First-principles data

We ran r2SCAN+rVV10 on monoclinic ZnMgSe$_{2}$ (Cm) and found that its specific heat c$_{v}$ at 298 K is 0.375 J g⁻¹ K⁻¹.

When rhombohedral CaZr(BO$_{3}$)$_{2}$ (calcium zirconium borate) (R-3) is calculated with r²SCAN, the specific heat c$_{v}$ at 298 K is 0.643 J g⁻¹ K⁻¹.

We ran r²SCAN on Sr2ZnN2 (I4/mmm) and found that its specific heat c$_{v}$ at 298 K is 0.401 J g⁻¹ K⁻¹.

When hexagonal Sr$_{3}$BO$_{3}$P (P6$_{3}$/mmc) is calculated with r²SCAN, the specific heat c$_{v}$ at 298 K is 0.440 J g⁻¹ K⁻¹.

When rhombohedral LaRbSe$_{2}$ (R-3m) is calculated with r2SCAN+rVV10, the specific heat c$_{v}$ at 298 K is 0.255 J g⁻¹ K⁻¹.

When rhombohedral TbLiSe$_{2}$ (R-3m) is calculated with r²SCAN, the specific heat c$_{v}$ at 298 K is 0.296 J g⁻¹ K⁻¹.

We ran r²SCAN on hexagonal Sr$_{2}$Li$_{3}$C$_{6}$O$_{6}$N$_{6}$F (P6$_{3}$/m) and found that its specific heat c$_{v}$ at 298 K is 0.739 J g⁻¹ K⁻¹.

We ran r2SCAN+rVV10 on orthorhombic Ba$_{2}$OS (Pmn2$_{1}$) and found that its specific heat c$_{v}$ at 298 K is 0.292 J g⁻¹ K⁻¹.

We ran r²SCAN on monoclinic SrV$_{2}$O$_{6}$ (strontium metavanadate) (C2/c) and found that its specific heat c$_{v}$ at 298 K is 0.579 J g⁻¹ K⁻¹.

We ran r²SCAN on CaCuGe2O6 (P21/c) and found that its specific heat c$_{v}$ at 298 K is 0.538 J g⁻¹ K⁻¹.

We ran r2SCAN+rVV10 on tetragonal Rb$_{4}$SiTe$_{4}$ (P4$_{2}$/nmc) and found that its specific heat c$_{v}$ at 298 K is 0.247 J g⁻¹ K⁻¹.

When defect chalcopyrite Al$_{2}$CdTe$_{4}$ is calculated with r2SCAN+rVV10, the specific heat c$_{v}$ at 298 K is 0.242 J g⁻¹ K⁻¹.

When monoclinic Na$_{2}$Ti$_{3}$O$_{7}$ (sodium trititanate) (P2$_{1}$/m) is calculated with r²SCAN, the specific heat c$_{v}$ at 298 K is 0.760 J g⁻¹ K⁻¹.

We ran r²SCAN on triclinic CuTiO$_{3}$ (copper titanate) (P-1) and found that its specific heat c$_{v}$ at 298 K is 0.594 J g⁻¹ K⁻¹.

We ran r2SCAN+U on orthorhombic Ti$_{2}$CaO$_{4}$ (Cmcm) and found that its specific heat c$_{v}$ at 298 K is 0.675 J g⁻¹ K⁻¹.

When trigonal MnBaTeO$_{6}$ (P312) is calculated with r2SCAN+U, the specific heat c$_{v}$ at 298 K is 0.396 J g⁻¹ K⁻¹.

When triclinic Nd$_{2}$CoS$_{2}$O$_{14}$Te$_{2}$ (P-1) is calculated with r2SCAN+U, the specific heat c$_{v}$ at 298 K is 0.418 J g⁻¹ K⁻¹.

When Ti3Ni4Bi4 (I-42m) is calculated with r²SCAN, the specific heat c$_{v}$ at 298 K is 0.212 J g⁻¹ K⁻¹.

We ran r²SCAN on half-Heusler RuTaSb and found that its specific heat c$_{v}$ at 298 K is 0.174 J g⁻¹ K⁻¹.

When K2Fe(SO4)2·2H2O (P-1) is calculated with r2SCAN+U, the specific heat c$_{v}$ at 298 K is 0.804 J g⁻¹ K⁻¹.

When BiScO4 (Cmmm) is calculated with r²SCAN, the specific heat c$_{v}$ at 298 K is 0.366 J g⁻¹ K⁻¹.

When rhombohedral Sc$_{2}$Rb$_{3}$Cl$_{9}$ (R-3c) is calculated with r2SCAN+rVV10, the specific heat c$_{v}$ at 298 K is 0.495 J g⁻¹ K⁻¹.

When orthorhombic Ca$_{3}$SrSi$_{2}$ (Pmc2$_{1}$) is calculated with r²SCAN, the specific heat c$_{v}$ at 298 K is 0.535 J g⁻¹ K⁻¹.

When K$_{2}$TiS$_{3}$ (C2/c, No. 15) is calculated with r2SCAN+rVV10, the specific heat c$_{v}$ at 298 K is 0.617 J g⁻¹ K⁻¹.

We ran r²SCAN on triclinic Al$_{2}$FeSe$_{3}$S (P1) and found that its specific heat c$_{v}$ at 298 K is 0.414 J g⁻¹ K⁻¹.

We ran r²SCAN on tetragonal MgCN$_{2}$ (magnesium cyanamide) (I-42d) and found that its specific heat c$_{v}$ at 298 K is 0.986 J g⁻¹ K⁻¹.

We ran r²SCAN on CaMg3O4 (Pmmm) and found that its specific heat c$_{v}$ at 298 K is 0.877 J g⁻¹ K⁻¹.

When pseudocubic Si3P4 (P-43m) is calculated with r²SCAN, the specific heat c$_{v}$ at 298 K is 0.681 J g⁻¹ K⁻¹.

When tetragonal ZnAgAsO$_{4}$ (I-4) is calculated with r²SCAN, the specific heat c$_{v}$ at 298 K is 0.431 J g⁻¹ K⁻¹.

When orthorhombic Cd$_{4}$Te$_{3}$S (Pmm2) is calculated with r2SCAN+rVV10, the specific heat c$_{v}$ at 298 K is 0.223 J g⁻¹ K⁻¹.

When orthorhombic HfCa$_{2}$S$_{4}$ (Cmmm) is calculated with r²SCAN, the specific heat c$_{v}$ at 298 K is 0.412 J g⁻¹ K⁻¹.

We ran r2SCAN+rVV10 on monoclinic Cs$_{2}$Ge$_{2}$S$_{5}$ (C2/c) and found that its specific heat c$_{v}$ at 298 K is 0.357 J g⁻¹ K⁻¹.